formula  system  theory  remark  reaction enthalpy at 298 K [eV]
reaction 2 Ir(CH2CHCH2)(CO)3(g) + 9 Al(CH3)3(g) → Ir2Al9(s) + 33/2 C2H2(g) + 6 CO(g) + 29 H2(g)  -  CCSD(T) with measured sublimation enthalpies and rev-vdW-DF2's formation energy of the solid  -  40.18
gas-to-solid reaction forming one PtSi(s) from Pt(CH2CHCH2)2(g) and 1/3 Si3H8(g), with 2 CH3CHCH2(g) and 1/3 H2(g) as by-products  -  ωB97M-V with measured sublimation enthalpies and rev-vdW-DF2's formation energy of the solid  this method missed its lab check  -3.88
Mo(C6H6)2(g) = Mo(s) + 2 C6H6(g)  -  CCSD(T) with measured sublimation enthalpies  -  -1.64
reaction AlH3(N(CH3)3)(g) + RuO4(g) → RuAl(s) + 1/6 N(CH3)3(g) + 5/6 CH3NCH2(g) + 5/6 CO(g) + 19/6 H2O(g)  -  ωB97M(2) with measured sublimation enthalpies and rev-vdW-DF2's formation energy of the solid  the same calculation in ωB97M-V missed its lab check  -6.26
reaction IrCp(CO)2(g) + 1/2 H2(g) → Ir(s) + CpH(g) + 2 CO(g)  -  ωB97M-V with measured sublimation enthalpies  this method missed its lab check  0.71
reaction 2 Rh(CH2CHCH2)(CO)2(g) + 9 AlH(CH3)2(g) → Rh2Al9(s) + 3 C2H2(g) + 4 CO(g) + 2 H2(g) + 9 CH3(g) + 9 CH4(g)  -  ωB97M-V with measured sublimation enthalpies and rev-vdW-DF2's formation energy of the solid  this method missed its lab check  8.00
reaction Rh(C2H4)2(acac)(g) + 3 NH3(g) → Rh(s) + 2 C2H4(g) + 3 HCN(g) + 2 CO(g) + 13/2 H2(g)  acac: acetylacetonate  ωB97M-V with measured sublimation enthalpies  this method missed its lab check  7.15
reaction Ru(CH2CHCHCH2)(PhEt)(g) + 8 H2(g) → Ru(s) + 4 C2H4(g) + 4 CH4(g)  PhEt: ethylbenzene  ωB97M(2) with measured sublimation enthalpies  the same calculation in ωB97M-V missed its lab check  -2.70
the reaction 1/2 [RuF5]2(g) + 3/4 Si3H8(g) → RuSi(s) + 5/4 SiF4(g) + 3 H2(g)  -  ωB97M-V with measured sublimation enthalpies and rev-vdW-DF2's formation energy of the solid  this method missed its lab check  -13.14
reaction Rh(acac)(CO)2(g) + 1/2 [AlCl3]2(g) + 2 H2(g) → RhAl(s) + CH3CCC(CH3)O(g) + 2 CO(g) + 3 HCl(g) + H2O(g)  acac: acetylacetonate  CCSD(T) with measured sublimation enthalpies and rev-vdW-DF2's formation energy of the solid  -  3.83
reaction 3 Ir(acac)3(g) + 10 SiH2I2(g) → Ir3Si5(s) + 5 SiI4(g) + 9/2 CH3CHCH2(g) + 9 CH2CO(g) + 9/2 C2H4(g) + 9/2 CO2(g) + 10 H2(g)  acac: acetylacetonate  ωB97M(2) with measured sublimation enthalpies and rev-vdW-DF2's formation energy of the solid  the same calculation in ωB97M-V missed its lab check  9.79
the reaction Co(acac)3(g) + AlH3(N(CH3)3)(g) → CoAl(s) + 11/2 C2H4(g) + HCN(g) + 6 CO(g) + 5 H2(g)  acac: acetylacetonate  ωB97M(2) with measured sublimation enthalpies and rev-vdW-DF2's formation energy of the solid  the same calculation in ωB97M-V missed its lab check  9.71
reaction Ta(N(CH3)2)5(g) + Si2H6(g) → TaSi2(s) + 5 CH3NCH2(g) + 11/2 H2(g)  -  ωB97M-V with measured sublimation enthalpies and rev-vdW-DF2's formation energy of the solid  this method missed its lab check  4.19
MoSi2(s) formation via MoBr4(g) + 4 SiH3N(CH3)2(g) → MoSi2(s) + 4 HN(CH3)2(g) + 2 SiBr2(g) + 4 H2(g)  -  ωB97M(2) with measured sublimation enthalpies and rev-vdW-DF2's formation energy of the solid  the same calculation in ωB97M-V missed its lab check  -0.37
reaction Ni(tmeda)Cl2(g) + 3 SiH3N(CH3)2(g) → NiSi2(s) + tmeda(g) + 3 HN(CH3)2(g) + SiCl2(g) + 3 H2(g)  tmeda: tetramethylethylenediamine  ωB97M(2) with measured sublimation enthalpies and rev-vdW-DF2's formation energy of the solid  the same calculation in ωB97M-V missed its lab check  1.02
reaction 2 Ni(CH2CHCH2)Cp(g) + SiHCl3(g) + 3 H2(g) → Ni2Si(s) + 2 CpH(g) + 2 CH3CHCH2(g) + 3 HCl(g)  -  CCSD(T) with measured sublimation enthalpies and rev-vdW-DF2's formation energy of the solid  -  -0.49
the reaction IrCp(CO)2(g) + AlI3(g) + 1/2 H2(g) → IrAl(s) + CpH(g) + 2 CO(g) + 3/2 I2(g)  -  ωB97M-V with measured sublimation enthalpies and rev-vdW-DF2's formation energy of the solid  this method missed its lab check  1.95
reaction Cu(dmap)2(g) → Cu(s) + 2 CH3N(CH3)CH2C(CH3)O(g) + H2(g)  dmap: 1-dimethylamino-2-propoxide  ωB97M(2) with measured sublimation enthalpies  the same calculation in ωB97M-V missed its lab check  0.35
formation of solid WSi2 from WO2Cl2(g) and 5 SiH2Cl2(g) with release of SiCl2(g), 2 SiO(g) and 10 HCl(g)  -  ωB97M(2) with measured sublimation enthalpies and rev-vdW-DF2's formation energy of the solid  the same calculation in ωB97M-V missed its lab check  9.69
reaction Cu(hfac)(vtms)(g) + 7/3 [AlH(CH3)2]3(g) → CuAl2(s) + Al(hfac)(CH3)2(g) + 4 Al(CH3)3(g) + vtms(g) + 7/2 H2(g)  hfac: hexafluoroacetylacetonate, vtms: vinyltrimethylsilane, SiC5H12  ωB97M(2) with measured sublimation enthalpies and rev-vdW-DF2's formation energy of the solid  the same calculation in ωB97M-V missed its lab check  0.71
the reaction RuH2(PF3)4(g) + 18 Al(CH3CH(CH2)CH3)3(g) → RuAl6(s) + 12 Al(CH3CH(CH2)CH3)2F(g) + 8 CH3CH(CH3)CH3(g) + 22 CH3C(CH2)CH3(g) + 2 H2(g) + 4 PH3(g)  -  CCSD(T) with measured sublimation enthalpies and rev-vdW-DF2's formation energy of the solid  -  -2.80
reaction ScCp3(g) + 3/2 [Al(N(CH3)2)3]2(g) → Al3Sc(s) + 9 CH3NCH2(g) + 15/2 C2H2(g) + 9/2 H2(g)  -  ωB97M(2) with measured sublimation enthalpies and rev-vdW-DF2's formation energy of the solid  the same calculation in ωB97M-V missed its lab check  31.37
reaction Ti(N(CH3)2)4(g) + 7/2 [AlH(CH3)2]2(g) → TiAl2(s) + 4 Al(N(CH3)2)(CH3)2(g) + AlH2(CH3)(g) + 5 CH4(g)  -  ωB97M(2) with measured sublimation enthalpies and rev-vdW-DF2's formation energy of the solid  the same calculation in ωB97M-V missed its lab check  -1.50
reaction 5 Al(C2H5)3(g) + TaCl5(g) → Ta(s) + 5 Al(C2H5)2Cl(g) + 5/2 C2H4(g) + 5/2 C2H6(g)  -  ωB97M(2) with measured sublimation enthalpies  the same calculation in ωB97M-V missed its lab check  -2.12